Calculations on ZnGe4Se5 (R3m) with r2SCAN with independent particles and HSE06's gap yield a spread of the onset of absorption between polarisations of 0.00 eV, an electronic permittivity by independent particles of 16.39, a limiting solar efficiency of a film 30 nm thick of 14.3 % and an absorption coefficient at 589 nm of 26.85 per μm.